## tetragonal AlIn (space group P4/mmm), +4.5% uniaxial strain along [001], other dimensions held
PBE results
DOS near E_F (about ±0.2 eV): 0.479 states/eV per atom
average Fermi velocity: 13.47 10⁵ m/s
σ (uniaxial, tension positive): 3.083 GPa

## orthorhombic CSi5Sn2 (space group Cmm2)
PBE0 results
remark: doubtful: the k-points may have missed a band edge, or a crossing of bands
calculated band-gap energy: 0.41 eV

## tetragonal Br4Cd3F2 (space group I4/mmm), at 1.5 GPa
GLLB-SC results
calculated E_g (direct): 3.497 eV

## orthorhombic CO4Si (space group Cmmm), at 5 GPa
r²SCAN+rVV10 results
calculated band-gap energy: 2.50 eV

## Ta4Cr2N3 (space group C2/m)
LDA (VWN) results
magnetic moment: 0.10 Bohr magnetons per atom

## Ni2MnGa (space group Fm-3m)
PBE results
DOS near E_F (about ±0.2 eV): 0.674 states/eV per atom
average Fermi velocity: 4.173 10⁵ m/s
degree of spin polarisation around E_F: -32.07 %
largest single-site spin moment (m_max): 3.230 Bohr magnetons
experiment: ordered moment = 2.27 μB (for Mn, 230 K, Mn on Mn site)

## monoclinic Hf2Se10Zr3 (space group C2/m), -0.75% uniaxial strain along [010]
PET-OMAD-S (machine-learned potential) results
strain energy E_s: 0.545 meV atom⁻¹
σ (uniaxial, tension positive): -1.059 GPa

## cubic HfN4Sc3 (space group Pm-3m), +1.5% uniaxial strain along [001]
MACE-MPA-0 (machine-learned potential) results
frequency of the lowest Γ-point optical mode (negative values denote imaginary frequencies): 143.9 cm⁻¹

## tetragonal C2HfTa (space group P4/mmm)
PET-OMat-S (machine-learned potential) results
bulk modulus B_0: 271 GPa

## Rb5PI2 (space group P4/mmm), at 0.5 GPa
optB88-vdW results
calculated band-gap energy: 0.48 eV

## Ba2LaAu3O6 (space group P4/mmm)
PW91 results
remark: doubtful
DOS near E_F (about ±0.4 eV): 0.112 states/eV per atom

## orthorhombic N2OSi2 (space group Cmc2_1)
PBE results
longest N–neighbour distance in the first coordination sphere: 1.742 Å

## GaSb
PBE results
bulk modulus B_0: 45 GPa
experiment: bulk modulus = 57 GPa (zincblende)

## monoclinic HfNbO8Ru2 (space group P2/m)
LAK results
DOS near E_F (about ±0.4 eV): 0.340 states/eV per atom

## HfSnS4 (space group Cmmm), +0.75% biaxial strain in the (001) plane
PBEsol results
atomic volume: 22.7 Å3/atom

## SrHfO3 (space group Imma), +3% biaxial strain in the (001) plane
PBE results
conduction-band effective mass: 0.59 m0